First-principles data

* InGaZnO4 in the amorphous state, In atom (bonded to 5 O and 1 H; to 6 O without the defect; 2.18 Å from the defect) at an O vacancy holding one H (charge +1; as H on metal; the missing O was bonded to 2 In and 1 Ga; nearest metals Ga at 1.8 Å, In at 2.2 Å, In at 3.0 Å, Ga at 3.7 Å and Ga at 3.7 Å): r²SCAN (remark: not checked against measurements; a learned potential made the glass; without the cell's charged background, about 0.2 eV higher per unit of positive charge; with the core hole its sign may differ) initial-state chemical shift of the In 1s binding energy from its mean in the defect-free film 0.12 eV, initial-state indium 1s core-electron binding energy minus that of the same atom without the defect 0.61 eV